Calculated properties

According to DFT-HSE06, a neutral Vac_Ta center in AlTa4Ge (I422) (relative to the pure elements, supercell of 24 atoms) (remark: doubtful: it includes the strain energy of another functional's geometry) has a defect formation energy of 3.0 eV.
According to DFT-HSE06, a neutral Vac_Zn center (site 2 of 3) in Zn3Cd5Se8 (Cm) (relative to the pure elements, supercell of 32 atoms) (remark: doubtful: it includes the strain energy of another functional's geometry) has a defect formation energy of 4.4 eV.
At the DFT-r2SCAN level, a Te_Br center in a sheet of CuC2NH2Br (16.7% Te substitution) shows a net spin moment of the cell of 1 μB and a largest spin moment on one atom of 0.228 μB.
According to rev-vdW-DF2, YPtAg (Cmcm) has a density of states within about 0.2 eV of the Fermi level of 0.432 states/eV per atom.
At the DFT-HSE06 level, V substituting for Al (site 2 of 2) in D022 NbAl3 (I4/mmm) (1 in 27) shows a density of states within about 0.4 eV of the Fermi level of 0.144 states/eV per atom, a spin polarisation near the Fermi level of 41.89 %, a net spin moment of the cell of 1.83 μB and a largest spin moment on one atom of 2.121 μB.
According to r2SCAN+D3(BJ), a Zr_Ca center in InZnCaBa (F-43m) (1 out of 8) (remark: doubtful) has a density of states within about 0.4 eV of the Fermi level of 0.650 states/eV per atom.
At the DFT-HSE06 level, the (10-10) surface of Sc3PtGa2Al3 (P-62m) (17.3 Å film) (remark: doubtful: it includes the strain energy of another functional's geometry) shows a surface energy of 1.8 J/m2.
At the MGGAC level, a (100) slab of AgRb2Cl7 (C2/m) (thickness t = 10.0 Å) shows an ionization energy of 6.5 eV.
According to DFT-r2SCAN, MgCdZn2SeS3 (Cm) (remark: doubtful: it includes the strain energy of another functional's geometry) has an energy of mixing from MgCdZn2S4 and MgCdZn2Se4 in the R3m structure of 20.98 meV/atom.
At the TASK level, a (100) slab of Sb2OS2 (Cmc21) (thickness t = 7.7 Å) (remark: doubtful: the cells may differ in a second way, such as a distortion that only some of them made, so their differences needn't come from the stated change) shows a theoretical band gap of 2.0 eV.
At the r2SCAN+rVV10 level, InTi8 (I4/mmm) shows a volume of 18 Å³/atom.
According to DFT-PBEsol, a neutral Vac_N center (site 2 of 8) in Al4InSc3N8 (Pm) (relative to the pure elements, supercell of 48 atoms) has a defect formation energy of 4.3 eV.